First-principles data

HfZrTiNi4As4 (space group Pm) | r2SCAN meta-GGA | calculated band gap: 0.00 eV
Ta2Ti3NbW8Cr2 (space group Pm) | HISS+SOC | calculated band gap: 0.00 eV
RuSeTe(001) surface (space group P213), thickness t = 12.3 Å | HSE06 hybrid DFT | calculated band gap: 1.44 eV
SrBe2PAs (space group I4mm) | HSE03 | calculated band gap: 1.11 eV
AgBi2O3F (space group P21/m), (010) surface, 7.1 Å film | HSE06 hybrid DFT | calculated band gap: 3.62 eV
InGa5Te3Se3 (space group Cm) | HSE06+D3 | calculated band gap: 1.76 eV
CoPt3(111) surface (space group Pm-3m), thickness t = 4.4 Å | HSE06 hybrid DFT | calculated band gap: 0.00 eV
NbCoGe (space group F-43m) | DFT (PBEsol) | calculated band gap: 1.09 eV
Mg6AuGa (space group I4/mmm), (100) surface, 12.3 Å film | HSE06 hybrid DFT | calculated band gap: 0.00 eV
Sr4In2Ga, thin film exposing the (10-11) face, ca. 14 Å thick, in the ordered crystal's own setting, outermost Sr sites occupied by Ca | HSE06 hybrid DFT | calculated band gap: 0.00 eV
ZrPd2Cu(100) surface (space group Pmmn), thickness t = 9.1 Å | HISS+SOC | calculated band gap: 0.00 eV
RuPtNiAl3(110) surface (space group P4mm), thickness t = 6.4 Å | HISS | calculated band gap: 0.00 eV
GaAl3BAs5(11-20) surface (space group R3m), thickness t = 3.9 Å | HSEsol | calculated band gap: 2.23 eV
Ga3SiCP3 (space group Pm) | B3LYP | calculated band gap: 1.43 eV
BaGaAlSe4 (space group P4/nbm) | HSE06 hybrid DFT | calculated band gap: 2.91 eV
CuHgSI (space group Pna21), (100) surface, 10.6 Å film | HSE06 hybrid DFT | calculated band gap: 2.21 eV
Sr2IrGe(010) surface (space group Amm2), thickness t = 11.8 Å | r2SCAN+SOC | calculated band gap: 0.00 eV
Co4NiCu (space group P3m1) | HSE06 hybrid DFT | calculated band gap: 0.00 eV
Nb2TaMo3W3 (space group Cm) | HISS | calculated band gap: 0.00 eV
Mg3Y3Au2Ga(10-10) surface (space group P-62m), thickness t = 13.1 Å | HSE06 hybrid DFT | calculated band gap: 0.00 eV
GST-124 (GeSb2Te4) (space group R3m) | HSE06 hybrid DFT | calculated band gap: 0.43 eV
AgAl3(101) surface (space group P4/nmm), thickness t = 11.3 Å | DFT-LDA | calculated band gap: 0.00 eV
Hf2TiNi (space group P4/mmm) | HSE06 hybrid DFT | calculated band gap: 0.00 eV
ordered LaGa0.5Al2.5(010) surface (space group Amm2), thickness t = 6.6 Å | DFT (PBEsol) | calculated band gap: 0.00 eV